First-principles data

Fm-3m Fe3Si(111) on I-42d SiO2(001) by r2SCAN+rVV10 with HSE06 band edges (remark: this method failed a lab check: a barrier's change between two metals on one substrate) => electron barrier 3.12 eV, hole barrier 4.71 eV
Ge/In0.1875Al0.1875Ga0.625As on GaAs(110) by HSE06 + SOC => hole barrier from the first layer into the second 0.578 eV, theoretical first layer's gap 0.711 eV, theoretical second layer's gap 1.36 eV
orthorhombic BiVO4 (010) on monoclinic AlGa3N4 (010) [wurtzite (11-20)] by r2SCAN+rVV10 => work of separation 1.74 J/m², shortest distance across 1.77 Å, interface dipole 0.950 eV
orthorhombic Sb2S3 (100) on monoclinic Pb2O3 (100) by r2SCAN+rVV10 => work of separation 0.419 J/m², shortest distance across 2.00 Å, interface dipole 1.08 eV